First-principles data

am-HfO2 with a surface F concentration of 6.7 at./nm², surface O atom (bonded to 3 Hf, and to Al of the adsorbate; 3.1 Å below the adsorbate-free surface's top heavy atom) beside intact adsorbed AlEt3, adsorption density 0.84 nm⁻² by r2SCAN on r2SCAN+rVV10 geometries (remark: one small patch, and a learned potential made the glass; the surface is metastable, as it has a lower form) -> Bader charge of O (ground state) -1.47 e, Bader charge of O (with the core hole, counting its charge) -0.89 e
interstitial H near the Si(001)/HfSiO4 interface, 0.2 Å into the amorphous HfSiO4 from interface 1, the upper (001) face of Si against HfSiO4, bonded to 1 Hf + 1 Si at charge +1, bonded to 1 Si at charge -1, Fermi level at the VBM of Si, against H2 molecules by r2SCAN meta-GGA (remark: one site in one model; its rebonding leaves an atom further out short of a bond; not checked against measurements) -> formation energy (charge 0) 1.00 eV
perovskite (CaTiO3)_8 containing 4 Ca-site Na and 4 Ti-site Ta, SQS, no configurational averaging, zero stress, space group: P1 by DD-PBE0 on r2SCAN+rVV10 geometries (remark: not checked against measurements) -> calculated band gap 4.19 eV
gas-phase dissociative electron attachment e⁻ + SnCl3(NHMe) → SnCl3⁻ + NHMe by CCSD(T)//ωB97X-D3(BJ) (remark: not checked against measurements) -> thermochemical threshold energy at 0 K -1.27 eV
P substituting for W in amorphous W36Si14N50, avg. over sites by PBEsol on r2SCAN geometries (remark: not checked against measurements; a learned potential made the glass; the glass settled further at some sites) -> substitution energy (against bulk P and bulk W) 0.57 eV
OH on Rh(111) in the presence of preadsorbed Cp (1.9 × 10¹⁴ cm⁻²), 1.57 nm² surface supercell by rev-vdW-DF2 (remark: this method missed its lab check on clean surfaces) -> formation energy (against H2O(g) and H2(g)) -0.01 eV
the reaction CH3CH2I* → CH2CH2I* + H* on Mo(110) precovered with 5.3 Br per nm², 1.12 nm² cell by rev-vdW-DF2 (remark: not checked against measurements; the layer rearranges into a higher form than its reference, and a lower one may exist; an adsorbed state may be short-lived) -> reaction energy (each species adsorbed separately) 0.12 eV
In-Ga-Zn oxide (amorphous, 1:4:1 metal atomic ratio), O atom (bonded to 1 In and 2 Ga at 1.90 to 2.08 Å), melt-quench model no. 5, without defects by HSE06 on r2SCAN geometries (remark: such values missed their lab check; a learned potential made the glass) -> quadrupole coupling C_Q of ¹⁷O 5.79 MHz